{"compound": "gas-phase dissociative ionization e⁻ + ZrCl3(SMe) → ZrCl3 + SMe⁺ (rearranged) + 2 e⁻", "method": "B2GP-PLYP-D3(BJ)//ωB97X-D3(BJ)", "remark": "not checked against measurements", "thermochemical threshold E_th(0 K) [eV]": 11.59}
{"compound": "reaction Ti(CH3CH(CH3)O)4* → Ti(CH3CH(CH3)O)3(CH3C(CH3)O)* + H* on Si-terminated C54-TiSi2(111) precovered with 7.7 CH3 per nm²", "system": "simulation cell of 1.82 nm² in the surface plane", "method": "optB88-vdW//rev-vdW-DF2", "remark": "the same calculation in rev-vdW-DF2 missed its lab check on clean surfaces' barriers; the surface itself rearranges; an adsorbed state may be short-lived; a lower path may have been missed", "activation energy from the adsorbed reactant [eV]": 2.13}
{"compound": "an extra Br atom in amorphous Ti42Si8N50", "system": "mean over cells, without zero-point energy", "method": "RPBE on rescaled r²SCAN geometries", "remark": "not checked against measurements; the glass itself settled at a site, which makes this unsure; a most stable site has a host atom moved to another place, and a lower one may have been missed; a cell of the glass isn't fully settled; a site's energy may be too low, if the glass itself settled; a learned potential made the glass", "solution energy per atom at the most stable site relative to Br₂ gas [eV]": -0.57}
{"compound": "bare β-Si3N4(0001)", "system": "C atom (bonded to H, 2 C and Co; one of 5 alike) of intact adsorbed CoCp(CO)2, coverage 0.67 per nm²", "method": "HSE06 ΔSCF on r²SCAN+rVV10 geometries", "remark": "not checked against measurements; the surface is metastable, as it has a lower form", "core-level C 1s binding-energy shift (relative to C bonded to H, 2 C and Co in gaseous CoCp(CO)2) [eV]": -0.45}
{"compound": "Hf atom occupying an W site in amorphous Ta₄₀W₃₅Si₂₅", "system": "mean of the per-site values", "method": "PBEsol on r²SCAN geometries", "remark": "not checked against measurements; a learned potential made the glass; only 2 sites gave a value", "E_f of the substitutional defect relative to bulk Hf and bulk W [eV]": -0.19}
{"compound": "β-Ga₂O₃", "system": "complex formed by a silicon substitutional on gallium and a titanium substitutional on gallium (Si_Ga–Ti_Ga), charge +1, spin 1/2, on the Ga site with 4 O at a mean 1.84 Å and the Ga site with 6 O at a mean 2.00 Å, about Cs symmetry, nucleus: Ti with 6 O at 1.96 to 2.14 Å, part of the defect and with the most spin", "method": "PBEsol on HSE06 geometries", "atomic spin population (Voronoi partitioning) [electrons]": 0.653}
{"compound": "pristine (110) face of RuO₂", "system": "ordered monolayer of the alcohol C12H26O (R-OH → RO* + H*, R = dodecyl, H* on a surface anion), coverage 3.4 molecules nm⁻², 2 per surface cell", "method": "r²SCAN+rVV10 on rev-vdW-DF2 geometries", "remark": "not checked against measurements; r2SCAN+rVV10's magnetism here may be an artefact", "work function Φ of the uncoated substrate [eV]": 5.61}
{"compound": "reaction SiH₂Cl₂* → SiH₂Cl* + Cl* on Si-terminated IrSi(011) (axes b < a < c) precovered with 7.6 Si per nm²", "system": "simulation cell of 1.57 nm² in the surface plane", "method": "harmonic transition-state theory on r²SCAN+rVV10//rev-vdW-DF2", "remark": "the same calculation in rev-vdW-DF2 missed its lab check on clean surfaces' barriers", "200 °C forward rate constant, log10(k/s⁻¹)": 6.9, "300 °C forward rate constant, log10(k/s⁻¹)": 7.8, "400 °C forward rate constant, log10(k/s⁻¹)": 8.4, "log10 of the probability of reaction per surface impingement from the gas at 300 °C": -4.3}